Computed values

formula, space group, system, theory, remark, result, observed
Mg2HgZn2Se5, I-4m2, -, r2SCAN+rVV10, -, cell volume per atom 25 Å³/atom, -
Nb₆Y₃C₈, P3̄1m, -, r²SCAN, -, net spin moment 0.0 μ_B/atom, -
Cu₂Pb₅SrS₇, P1, -, r²SCAN, -, static dielectric constant for point-charge screening 79.2, -
Mn₂Co₂Mg₃O₈, C2/m, -, r2SCAN+U, -, "largest local moment 4.22 μ_B; volume magnetization μ_0M 0.00 T; lowest energy among non-FM spin configurations, referenced to FM -6 meV per magnetic atom", -
ordered Cd₀.₂₅Zn₀.₇₅Se₀.₂₅S₀.₇₅, R3m, (011̄2) surface, r²SCAN, -, surface energy γ 0.5 J/m2, -
Zr₆Sc₂N₉, P3̄1m, -, "a learned potential, on a structure that the potential relaxed and DFT didn't", -, "volume of the MLFF-optimized structure without DFT optimization 12.31 Å³/atom; MLIP formation energy (MLIP-relaxed structure, no DFT relaxation) -1.832 eV/atom; MLIP energy above competing phases (MLIP-relaxed structure, no DFT relaxation) 58 meV/atom", -
VAl₃O₆, R3̄, -, r2SCAN+U, -, cell volume per atom 9 Å³/atom, -
Ti₂AlSe₄, Pm, -, r2SCAN+rVV10, -, mass per unit volume 4.84 g/cm3; energy above the convex hull of competing phases 41 meV/atom; energy of cohesion 4.68 eV/atom; total density of states (TDOS) at E_F 0.33 per eV per atom, -
RbScTe2O8, P2/c, -, r2SCAN+rVV10, -, mass per unit volume 5.19 g/cm3; energy above the convex hull of competing phases 80 meV/atom; energy of cohesion 4.52 eV/atom, -
Sc₅Si₃, P6₃/mcm, -, r²SCAN, -, mass per unit volume 3.27 g/cm3; energy above the convex hull of competing phases -90 meV/atom; energy of cohesion 5.08 eV/atom; total density of states (TDOS) at E_F 0.60 per eV per atom, density 3.299 g/cm³ (X-ray)
InScO₃, R3c, neutral point defect v_O, r²SCAN, -, vacancy-induced change in total magnetic moment 0.00 μ_B, -
MoNb₁₅Ni₈O₄₈, P1, -, r2SCAN+U, the magnetic order is undecided, "largest local moment 1.70 μ_B; volume magnetization μ_0M 0.10 T; lowest energy among non-FM spin configurations, referenced to FM -3 meV per magnetic atom", -